Calculated properties

tetragonal VFe2NiPt2 (space group I4mm) by DFT (PBEsol) -> density 13.31 g/cm³, mean distance to the nearest neighbour 2.594 Å, lattice constant a 3.706 Å, lattice constant c 22.22 Å, mean distance from Pt to its 12 nearest neighbours 2.629 Å, mean distance from Ni to its 12 nearest neighbours 2.602 Å
orthorhombic ordered PbSe0.25Te0.5S0.25 (space group Cmmm) by r2SCAN meta-GGA -> density 7.823 g/cm³, mean distance to the nearest neighbour 3.129 Å, lattice constant a 8.949 Å, lattice constant b 12.66 Å, lattice constant c 4.477 Å, mean distance from Te to its 6 nearest neighbours 3.166 Å
rhombohedral BaSrOsRhO6 (space group R3) by r2SCAN meta-GGA -> density 7.962 g/cm³, mean distance to the nearest neighbour 2.105 Å, lattice constant a 5.695 Å, lattice constant c 13.68 Å, mean distance from Sr to its 9 nearest neighbours 2.720 Å, mean distance from Ba to its 9 nearest neighbours 2.760 Å
Hf3Zr5In2Bi2 (space group Imm2) by r2SCAN meta-GGA -> density 9.983 g/cm³, mean distance to the nearest neighbour 3.080 Å, lattice constant a 5.261 Å, lattice constant b 10.51 Å, lattice constant c 9.859 Å, mean distance from Hf to its 14 nearest neighbours 3.304 Å
monoclinic ordered GaSe0.75S0.25 (space group Cm) by r2SCAN+D3(BJ) -> density 4.782 g/cm³, mean distance to the nearest neighbour 2.406 Å, lattice constant a 16.09 Å, lattice constant b 3.714 Å, lattice constant c 6.424 Å, β of the conventional cell 97.56 °
triclinic ordered Ag2Zn0.5Cd0.5SiS2Se2 (space group P1) by HSE06 hybrid DFT -> density 4.938 g/cm³, mean distance to the nearest neighbour 2.320 Å, lattice constant a 7.187 Å, lattice constant b 7.233 Å, lattice constant c 7.860 Å, mean distance from Zn to its 4 nearest neighbours 2.471 Å
HfZrCo2Ni2In2 (space group P-4m2) by r2SCAN meta-GGA -> density 9.852 g/cm³, mean distance to the nearest neighbour 2.714 Å, mean distance from Hf to its 8 nearest neighbours 2.708 Å, mean distance from Zr to its 8 nearest neighbours 2.730 Å
monoclinic ordered Sb2Te0.5Se2.5 (space group Cm) by r2SCAN+D3(BJ) -> density 5.974 g/cm³, mean distance to the nearest neighbour 2.836 Å, lattice constant a 19.75 Å, lattice constant b 4.068 Å, lattice constant c 7.037 Å, β of the conventional cell 96.96 °
cubic SnC7 (space group P-43m) by r2SCAN meta-GGA -> density 5.206 g/cm³, mean distance to the nearest neighbour 1.714 Å, lattice constant a 4.014 Å, mean distance from Sn to its 4 nearest neighbours 1.943 Å, mean distance from C to its 4 nearest neighbours 1.718 Å
HfTa5Ir10 (space group P2/m) by r2SCAN meta-GGA -> density 19.97 g/cm³, mean distance to the nearest neighbour 2.696 Å, lattice constant a 5.613 Å, lattice constant b 3.979 Å, lattice constant c 11.19 Å, β of the conventional cell 90.54 °
monoclinic Sr4Mg4GaSn3 (space group Pm) by r2SCAN meta-GGA -> density 4.168 g/cm³, mean distance to the nearest neighbour 3.089 Å, lattice constant a 8.171 Å, lattice constant b 4.840 Å, lattice constant c 8.799 Å, β of the conventional cell 90.27 °
NdSc3O8 (space group Cm) by DFT (PBEsol) -> density 4.966 g/cm³, mean distance to the nearest neighbour 1.899 Å, lattice constant a 12.85 Å, lattice constant b 3.535 Å, lattice constant c 6.544 Å, β of the conventional cell 113.7 °
orthorhombic Ag12InAu3 (space group Fmm2) by r2SCAN meta-GGA -> density 11.81 g/cm³, mean distance to the nearest neighbour 2.891 Å, lattice constant a 9.579 Å, lattice constant b 11.60 Å, lattice constant c 10.13 Å, mean distance from In to its 12 nearest neighbours 2.931 Å
monoclinic ordered TiIrSi0.25Ge0.75 (space group Pm) by r2SCAN meta-GGA -> density 11.09 g/cm³, mean distance to the nearest neighbour 2.504 Å, lattice constant a 6.288 Å, lattice constant b 3.917 Å, lattice constant c 7.331 Å, β of the conventional cell 90.04 °
monoclinic Lu3ScC3 (space group Cc) by HSE06 hybrid DFT -> density 9.396 g/cm³, mean distance to the nearest neighbour 2.298 Å, lattice constant a 7.533 Å, lattice constant b 10.72 Å, lattice constant c 6.502 Å, β of the conventional cell 125.4 °
rhombohedral Pt4Bi3SbAs4 (space group R3) by r2SCAN meta-GGA -> density 11.81 g/cm³, mean distance to the nearest neighbour 2.593 Å, lattice constant a 8.941 Å, lattice constant c 11.15 Å, mean distance from Sb to its 4 nearest neighbours 2.680 Å, mean distance from Bi to its 4 nearest neighbours 2.748 Å
monoclinic TiReMoS3Se3 (space group Cm) by r2SCAN+D3(BJ) -> density 6.331 g/cm³, mean distance to the nearest neighbour 2.428 Å, lattice constant a 12.65 Å, lattice constant b 3.260 Å, lattice constant c 9.843 Å, β of the conventional cell 121.0 °
monoclinic CaMg5AlIn (space group C2/c) by DFT (PBEsol) -> density 2.714 g/cm³, mean distance to the nearest neighbour 2.963 Å, mean distance from Al to its 9 nearest neighbours 3.032 Å
orthorhombic CaV2O5 (space group Cmcm) by HSE06 hybrid DFT -> density 3.198 g/cm³, mean distance to the nearest neighbour 1.812 Å, lattice constant a 3.739 Å, lattice constant b 11.09 Å, lattice constant c 11.12 Å, mean distance from Ca to its 6 nearest neighbours 2.341 Å
triclinic Co2Ni3Pt5Cu6 (space group P1) by DFT (PBEsol) -> density 13.86 g/cm³, mean distance to the nearest neighbour 2.523 Å, lattice constant a 4.509 Å, lattice constant b 5.287 Å, lattice constant c 9.112 Å, mean distance from Ni to its 12 nearest neighbours 2.619 Å
monoclinic BaCa2La3Ge3Sn3 (space group C2) by r2SCAN meta-GGA -> density 5.572 g/cm³, mean distance to the nearest neighbour 3.008 Å, lattice constant a 9.838 Å, lattice constant b 11.65 Å, lattice constant c 6.439 Å, β of the conventional cell 102.6 °
Sc4TaP5 (space group Immm) by r2SCAN meta-GGA -> density 4.751 g/cm³, mean distance to the nearest neighbour 2.600 Å, lattice constant a 3.706 Å, lattice constant b 5.226 Å, lattice constant c 18.61 Å, mean distance from P to its 6 nearest neighbours 2.622 Å
InGa4P3As2 (space group Imm2) by HSE06 hybrid DFT -> density 4.761 g/cm³, mean distance to the nearest neighbour 2.393 Å, lattice constant a 3.969 Å, lattice constant b 19.86 Å, lattice constant c 5.631 Å, mean distance from Ga to its 4 nearest neighbours 2.412 Å
monoclinic ordered In0.75Ga0.25Sb0.75As0.25 (space group Pm) by DFT (PBEsol) -> density 5.334 g/cm³, mean distance to the nearest neighbour 2.663 Å, lattice constant a 7.647 Å, lattice constant b 4.478 Å, lattice constant c 7.769 Å, β of the conventional cell 90.05 °
rhombohedral ordered IrSbSe0.75S0.25 (space group R3) by HSE06 hybrid DFT -> density 10.87 g/cm³, mean distance to the nearest neighbour 2.531 Å, lattice constant a 8.676 Å, lattice constant c 10.72 Å, mean distance from Se to its 4 nearest neighbours 2.550 Å, mean distance from S to its 4 nearest neighbours 2.506 Å
rhombohedral BaCaPt3Cu (space group R3m) by r2SCAN meta-GGA -> density 11.73 g/cm³, mean distance to the nearest neighbour 2.827 Å, mean distance from Ca to its 16 nearest neighbours 3.256 Å, mean distance from Ba to its 16 nearest neighbours 3.258 Å
monoclinic ordered Au2Zn0.5Cd0.5SiSe4 (space group Pm) by HSE06 hybrid DFT -> density 6.592 g/cm³, mean distance to the nearest neighbour 2.367 Å, lattice constant a 6.774 Å, lattice constant b 7.927 Å, lattice constant c 7.758 Å, β of the conventional cell 90.50 °
hexagonal Zr6Co3RuSn6 (space group P-6) by r2SCAN meta-GGA -> density 8.273 g/cm³, mean distance to the nearest neighbour 2.758 Å, lattice constant a 7.294 Å, lattice constant c 6.697 Å, mean distance from Co to its 9 nearest neighbours 2.768 Å, mean distance from Ru to its 9 nearest neighbours 2.800 Å
cubic Ti2Os3RuSi2 (space group Pn-3m) by r2SCAN meta-GGA -> density 12.67 g/cm³, mean distance to the nearest neighbour 2.598 Å, lattice constant a 5.999 Å, mean distance from Ru to its 8 nearest neighbours 2.598 Å, mean distance from Os to its 8 nearest neighbours 2.598 Å
RuRhCoNi2 (space group Cm) by r2SCAN meta-GGA -> density 10.41 g/cm³, mean distance to the nearest neighbour 2.534 Å, lattice constant a 8.027 Å, lattice constant b 3.681 Å, lattice constant c 5.671 Å, β of the conventional cell 133.6 °
monoclinic ordered MgAg2Sn0.5Ge0.5Se4 (space group C2) by r2SCAN meta-GGA -> density 5.092 g/cm³, mean distance to the nearest neighbour 2.522 Å, lattice constant a 8.574 Å, lattice constant b 11.56 Å, lattice constant c 8.577 Å, β of the conventional cell 90.04 °
orthorhombic W2Ru4IrPt (space group Amm2) by r2SCAN meta-GGA -> density 16.90 g/cm³, mean distance to the nearest neighbour 2.680 Å, lattice constant a 4.371 Å, lattice constant b 5.518 Å, lattice constant c 9.444 Å, mean distance from Ir to its 12 nearest neighbours 2.727 Å